compound	symmetry	system	functional	mean outward NN displacement Δr around the defect [Å]	largest displacement magnitude among host-lattice atoms [Å]
skutterudite cobalt triarsenide	-	neutral As-on-Co antisite, 32-atom host supercell	DFT (PBE)	0.206	0.225
intermetallic NbWAl₆	P4/mmm, #123	neutral Nb-on-Al antisite (next to 8 Al, 2 Nb and 2 W), 32-atom host supercell	r2SCAN meta-GGA	0.010	0.137
sodium zinc oxide (Na₂Zn₂O₃)	P2₁/c, #14	neutral Zn-site vacancy, 28-atom host supercell	r2SCAN meta-GGA	0.282	0.594
lead aluminum niobium oxide (Pb₂AlNbO₆)	P4/mmm, #123	neutral O-site vacancy (next to 1 Al and 1 Nb), 30-atom host supercell	DFT (PBE)	0.102	0.133